According to B3LYP-D4/C-PCM, the third intermediate in the aqueous cleavage of the Si-N bond of Si(NHSiH3)(NH2)2-NHSiH3 (a cluster model of silicon nitride) by HF with HCl (3 further explicit waters, etchant at 1 mol/L, its parts already together, associative path; at this point: adduct) has a distance between the central Si and the leaving N of 1.989 angstrom.

According to r²SCAN, a Ga atom (bonded to 4 O; 3.92 Å from the defect) at an O vacancy with one H 3.9 Å away (charge -1; as H on metal; the missing O was bonded to 4 Zn; the metals nearest to the vacant site are Zn at 1.6 Å, Zn at 1.8 Å, Zn at 1.9 Å, Zn at 2.1 Å and Zn at 2.9 Å) in amorphous GaZnO_x (Ga/Zn = 1/2) (remark: not checked against measurements; a learned potential made the glass; it may ionize in a larger cell; metals trap two of the electrons, and in HSE06 such forms are almost never as stable as charge +1; without the cell's charged background, about 0.2 eV higher per unit of positive charge; with the core hole its sign may differ) has an initial-state contribution to the Ga 1s binding energy shift from the average over Ga atoms in the defect-free film of -0.14 eV and an initial-state Ga 1s core-level binding energy shift relative to the same atom in the defect-free structure of 0.45 eV.

At the ωB97M-V/SMD//B3LYP-D4 level, the wet-etch step in which aqueous NH₂OH, reacting through its O, breaks the Si-O bond of SiF₃-OSiH₃ (cluster model for SiO₂) (3 further explicit waters, etchant at 1 mol/L, associative path) (remark: this method missed its lab check) shows a relative Gibbs energy of the pre-reactive complex (25 °C, separated reactants as zero) of 23.4 kJ/mol, a ΔG_TS1 relative to the sum of the isolated reactants (Si–O bond making, T = 25 °C) of 25.4 kJ/mol, a Gibbs free energy of the first intermediate (adduct) relative to the separated reactants at 25 °C of 18.9 kJ/mol, a relative free energy of the second transition structure (H transfer) at 25 °C, with the sum of the isolated reactants set to zero of 26.7 kJ/mol, a Gibbs free energy of the second intermediate (adduct) relative to the separated reactants at 25 °C of -19.5 kJ/mol and a TS3 free energy referenced to the free reactants (Si-O bond making, 25 °C) of -3.6 kJ/mol.

At the GGA-PBEsol level, the band of the Hf-N stretch of N bonded to two C and Hf (mixed with the rock of CH3 bonded to N; symmetric N-C stretch of CH3 bonded to N; the higher in wavenumber of 2 such; one mode per cell) at the reacting site after the step HfCp(NMe2)3 → Hf(C5H5)(NMe2)2* + NMe2* on clean p(2×2)-reconstructed Si(100) surface with asymmetric dimers (1.2 nm² cell) (remark: the product may have lower forms) shows a mean bond length ⟨r⟩ of the stretching bonds of 2.024 angstrom.